Simulation summary

When the aqueous [Cu(C10H13N2O8)]⁻ ion (octahedral, doublet, ligand bound by 2 amine N and 4 carboxyl O, protonated at carboxyl O; ligand, in any protonation state: ethylenediaminetetraacetate) is calculated with ωB97M-V/SMD//B3LYP-D4 with 12 explicit outer waters, the total intrinsic atomic orbital charge on the outer waters is -0.39 e.

When Hf on Al's site in wurtzite AlN (P63mc) (net spin 1 μB at charge 0 and 2 μB at charge -1) is calculated with HSE06 hybrid DFT (remark: the spin is unsure), the transition level above valence band (0/-1) is 5.44 eV and the transition level below conduction band (0/-1) is 0.15 eV.

When Ga on As's site near the interface of Al2O3 on As-terminated GaAs(001) (3.4 Å into the GaAs from interface 2, the lower As-terminated (001) face of GaAs against Al2O3, at a site bonded to 4 Ga) is calculated with HSE06 hybrid DFT (remark: one site in one model), the net spin moment (charge state 0) is 0.00 μB, the length of the Ga atom's shortest bond, to Ga (charge state 0) is 2.443 Å and the intrinsic atomic orbital (IAO) charge of the Ga atom (charge state 0) is -0.12 e.

We ran HSE06 on r2SCAN geometries on an O atom (bonded to 1 In and 2 Ga; 3.41 Å from the defect) at an O vacancy holding one H (charge -1; as H on metal; the missing O was bonded to 2 In and 1 Ga; nearest metals In at 1.9 Å, Ga at 1.9 Å, In at 2.4 Å, Zn at 2.6 Å and Zn at 3.3 Å) in a-InGaZnO (In:Ga:Zn = 2:1:3) (remark: such values missed their lab check; a learned potential made the glass; it may ionize in a larger cell; metals trap two of the electrons, and in HSE06 such forms are almost never as stable as charge +1) and found that its quadrupole coupling C_Q of ¹⁷O is 3.80 MHz.

We ran HSE06 ΔSCF on r2SCAN geometries on an O atom (neighbours Zn at 1.95 Å (which has 4 O), Zn at 2.14 Å (5 O), In at 2.24 Å (5 O), In at 2.27 Å (6 O)) in amorphous In-Zn oxide (In:Zn = 1:3) (defect-free, quenched sample 6) (remark: not checked against measurements; a learned potential made the glass) and found that its core-level O 1s binding-energy shift (relative to its element's mean in the defect-free film) is -0.01 eV.

We ran ωB97M-V/SMD//B3LYP-D4 on INT2 for Si–O cleavage by H3PO4 in the SiO2 cluster model SiF3-OSiH3 in aqueous solution (2 further explicit waters, etchant at 1 mol/L, associative path; at this point: adduct) and found that its Si-O Wiberg bond order (bond to the leaving group) is 0.55, its intrinsic atomic orbital charge on the central Si is 1.95 e and its intrinsic atomic orbital charge on the leaving O is -1.00 e.

We ran r2SCAN meta-GGA on B on Mg's site next to a vacancy of O in MgO (Fm-3m) (charge +2, Cs symmetry, local vibrational mode: the 4th highest of 4) and found that its share of the mode's kinetic energy (on the defect's B) is 0.57, its share of the mode's kinetic energy (on an O 1.40 Å from the defect's B) is 0.08, its share of the mode's kinetic energy (on an O 1.41 Å from the defect's B, the higher in share of 2 such) is 0.07, its share of the mode's kinetic energy (on an O 1.41 Å from the defect's B, the lower in share of 2 such) is 0.07 and its angle of the motion from a ⟨111⟩ direction (for the defect's B) is 2 degrees.

When the •Si≡C3 defect near the Al2O3/4H-SiC(0001) interface (0.9 Å into the 4H-SiC from interface 1, the Si face, (0001), of 4H-SiC against Al2O3, total charge 0, reaction: Si-H + H′2 → Si-H′ + HH′) is calculated with r2SCAN meta-GGA (remark: one path at one site in one model; the same calculation in HSE06 missed its lab check), the forward barrier is 1.83 eV, the reverse barrier is 1.83 eV and the reaction energy (final less initial state) is 0.01 eV.

We ran RPBE//rev-vdW-DF2 on the elementary step NH2NH* + * → NHNH* + H* on Pt(111) (remark: not checked against measurements) and found that its reaction energy (each species adsorbed separately) is 0.39 eV.

We ran r2SCAN+rVV10 on the etch step (*O)3SiF + HF(g) + NH3(g) → (*O)2SiF2 + *OH + NH3(g) (HF breaking the Si-O back bond, with NH3 as the proton's relay) on a-SiO2 (1.4 free OH nm⁻²) (attack on the 1.66 Å bond of the Si with pre-reaction bonds to F (1.58 Å) and O (1.62, 1.64, 1.66 Å), in a cell of 1.45 nm²) (remark: one patch of a glass that a learned potential made; one site of one small amorphous model; the saddle covers only a later part of the step; the surface is metastable, as it has a lower form; so low a frequency is only rough) and found that its lower bound on the transition state's imaginary frequency is 70 cm-1.

We ran r2SCAN molecular dynamics on one impact of a neutral 50 eV Ar atom on Cl/Si0.5Ge0.5(100)-(2×1) at a coverage of 1 Cl per dimer atom (incident 55° off normal, on a line 1.64 Å from Cl 2.0 Å above the top and 1.44 Å from Cl 1.9 Å above the top, slab at 0 K, depth measured down from the highest host atom, negative above it) (remark: one trajectory, not a mean) and found that its depth of the projectile (at 26.8 fs) is -3.23 Å, its depth of the projectile (at 31.2 fs) is -3.03 Å, its depth of the projectile (at 38.9 fs) is -2.76 Å, its depth of the projectile (at 46.4 fs) is -2.70 Å, its depth of the projectile (at 63.3 fs) is -2.87 Å and its depth of the projectile (at 81.2 fs) is -3.41 Å.

When the reactant complex of the gas-phase ligand exchange Sn(N(CH3)2)4 + Al(CH3)3 → Sn(N(CH3)2)3(CH3) + Al(N(CH3)2)(CH3)2 (singlet state) is calculated with ωB97X-D3(BJ), the Al-N distance (bond that the reaction forms) is 2.02 Å and the Al-N Mayer bond order (bond that the reaction forms) is 0.45.